NiO in Fm-3m was studied in DFT (PBE), where its net spin moment equals 0.88 μB per atom.